1. FeHfNiZr<sub>5</sub> in Fmm2, #42: PET-OMat-S (machine-learned potential) atomic volume 19.4 Å^3/atom
2. ZnGeO3 in Pnma: rigid-ion Morse (force field) atomic volume 9.3 Å^3/atom
3. Ge<sub>4</sub>NbW in C2/m, #12: r²SCAN atomic volume 15.6 Å^3/atom
4. AlGa<sub>2</sub>In<sub>5</sub>Se<sub>6</sub>Te<sub>2</sub> in Pm, #6: rev-vdW-DF2 atomic volume 29.4 Å^3/atom
5. cubic antiperovskite HNa<sub>3</sub>Se: MACE-MPA-0 (machine-learned potential) atomic volume 18.7 Å^3/atom
6. PbSSnTe in C2/m, #12: PET-OMat-S (machine-learned potential) atomic volume 29.9 Å^3/atom
7. CdHgSe<sub>6</sub>Te<sub>4</sub>Zn<sub>8</sub> in C2, #5: SevenNet-0 (machine-learned potential) atomic volume 27.2 Å^3/atom
8. Ag<sub>4</sub>Cu in Pmmm, #47: r²SCAN atomic volume 16.2 Å^3/atom